With rev-vdW-DF2 with HSE06 band edges, we obtain for O_Se in wurtzite CdSe (Δμ_i = 0 for all elements, relative to the elemental phases) (remark: not checked against measurements) a formation energy with the Fermi level at midgap of -0.72 eV and a q minimizing the formation energy E_f(q) at E_F = E_g/2 above the VBM of 0.00 e.

With r2SCAN+rVV10 with HSE06 band edges, we obtain for Co_i in α-GeTe (Δμ_i = 0 for all elements, relative to the elemental phases) (remark: a lower state may be missing; not checked against measurements) a formation energy with the Fermi level at midgap of 1.30 eV and a q minimizing the formation energy E_f(q) at E_F = E_g/2 above the VBM of 1 e.